Computed values

1. KNbO3 (Amm2), Cs substituting for K, 25% Cs: DSH calculated largest eigenvalue gap in the neighborhood of the Fermi level 4.972 eV, calculated energy separation between the highest filled and lowest empty states 4.972 eV
2. Li2HOCl (P4mm): DFT-LDA bulk modulus B 41 GPa
3. Fe2RbTe3 (C2221, #20), Rh replacing Fe (Rh(Fe)), 1 out of 8: r2SCAN meta-GGA (remark: doubtful: the cells may differ in a second way, such as a distortion that only some of them made, so their differences needn't come from the stated change) substitution energy E_sub 0.03 eV
4. RuPtO4 (P21/c): r2SCAN meta-GGA cell length a 5.502 angstrom, b lattice parameter 4.495 angstrom, cell parameter along the c axis 5.505 angstrom, crystallographic density D_x 9.373 g/cm3, average distance from each atom to its closest neighbor 1.952 angstrom, β (conventional cell) 110.4 degrees
5. V2TiHfSe8, nanosheet: HSE06 hybrid DFT (remark: doubtful) vacuum work function 5.72 eV
6. beta-MoMgO4, Bi replacing Mo (Bi(Mo)) (site 1 of 2), 1 out of 4: r2SCAN meta-GGA net magnetic moment of the simulation cell (spin only) 1 μB, highest spin moment of any atom 0.390 μB
7. Zn5MnHf6 (Immm, #71): GGA-PBEsol (remark: without LO-TO splitting) highest-frequency Γ mode without LO–TO splitting 213 cm⁻¹
8. AlGa3InN5 (R3m, #160), neutral In-on-Ga antisite defect (In(Ga)) (site 3 of 3), 40-atom simulation cell, with respect to the elemental phases: r2SCAN meta-GGA E_f 1.51 eV
9. Sn2Ge3Si7 (Cm, #8), Ga replacing Ge (Ga(Ge)) (next to 2 Ge and 2 Si), 1 out of 9: optB86b-vdW (remark: doubtful: it includes the strain energy of another functional's geometry) substitution energy E_sub 0.15 eV
10. Mo4V (R-3m, #166), (0001) surface, 13.4 Å thick: r2SCAN meta-GGA average distance from each atom to its closest neighbor 2.596 angstrom, slab thickness d between the centres of the outermost atoms 12.16 angstrom, shortest interatomic distance d_min 2.440 angstrom
11. MnAsS4, neutral Mn vacancy (V(Mn)) in a sheet, 36-site supercell: r2SCAN meta-GGA vacuum work function 6.14 eV
12. SrCa4Mg (P4/mmm), (101) surface, 11.6 Å film: HSE06 hybrid DFT calculated bandgap 0.00 eV
13. Heusler LiNi2Ge (Fm-3m), Cu substituting for Ni, 1 in 16: r²SCAN+rVV10 substitution energy E_sub 0.38 eV
14. HgCd6Te7 (P1, #1), neutral Cd vacancy (V(Cd)) (site 1 of 6), 28-site supercell: DFT-LDA calculated largest eigenvalue gap in the neighborhood of the Fermi level 0.589 eV, calculated energy separation between the highest filled and lowest empty states 0.000 eV
15. Al2Ag2S3Te (C2, #5), As replacing S (As(S)) (site 1 of 2), 1 out of 12: r2SCAN meta-GGA substitution energy E_sub 2.21 eV
16. ZnPtSr (Pnma, #62), (0 1 0) surface, 4.4 Å thick: GGA-PBEsol calculated bandgap 0.00 eV